compound  space group  system  method  remark  result
MgNi2Sn  Fm-3m  (110) surface, 6.6 Å film  DFT (PBE)  -  near-Fermi-level density of states (DOS, window half-width ≈ 0.2 eV) 0.624 states/eV per atom
TaWS2Te2  Cm  2D sheet, 2 monolayers  vdW-DF-cx  -  near-Fermi-level density of states (DOS, window half-width ≈ 0.2 eV) 0.702 states/eV per atom
CrMoCN  P3m1  (11-20) slab, 7.0-Å-thick slab  vdW-DF-cx  doubtful  near-Fermi-level density of states (DOS, window half-width ≈ 0.2 eV) 0.546 states/eV per atom
LaI  P63/mmc  (11-20) surface, 4.0 Å film  r2SCAN+rVV10  -  near-Fermi-level density of states (DOS, window half-width ≈ 0.2 eV) 1.772 states/eV per atom
WGeSi  C2/m  (100) surface, 4.1 Å film  revPBE  -  near-Fermi-level density of states (DOS, window half-width ≈ 0.2 eV) 0.508 states/eV per atom
ordered W0.5Mo0.5Si2  -  slab cut parallel to the (100) plane, approximately 8 Å in thickness, {001}-oriented with respect to the parent tetragonal axes  LDA+SOC  -  near-Fermi-level density of states (DOS, window half-width ≈ 0.2 eV) 0.548 states/eV per atom
Ru  Fm-3m  (111) surface, 10.9 Å film  DFT (PBE)  -  near-Fermi-level density of states (DOS, window half-width ≈ 0.2 eV) 1.239 states/eV per atom
WSiC2  P3m1  -  DFT (PBE)  -  near-Fermi-level density of states (DOS, window half-width ≈ 0.2 eV) 0.261 states/eV per atom; mean Fermi speed 4.653 10⁵ m/s
Fe2CoNi  Cmcm  -  DFT (PBE)  -  near-Fermi-level density of states (DOS, window half-width ≈ 0.2 eV) 0.855 states/eV per atom; spin polarization near E_F -63.74 %; maximum local spin moment 2.755 μ_B
MnFePdSi  F-43m  (110) surface, 4.1 Å film  r2SCAN meta-GGA  -  near-Fermi-level density of states (DOS, window half-width ≈ 0.2 eV) 0.576 states/eV per atom; spin polarization near E_F -33.77 %; maximum local spin moment 3.794 μ_B
V3GeN  Cmcm  (110) surface, 11.5 Å film  r2SCAN meta-GGA  -  near-Fermi-level density of states (DOS, window half-width ≈ 0.2 eV) 0.741 states/eV per atom
CoPt2Ni  Pmmm  (110) slab, 6.4-Å-thick slab  DFT (PBEsol)  -  near-Fermi-level density of states (DOS, window half-width ≈ 0.2 eV) 1.314 states/eV per atom; spin polarization near E_F -63.60 %; maximum local spin moment 2.003 μ_B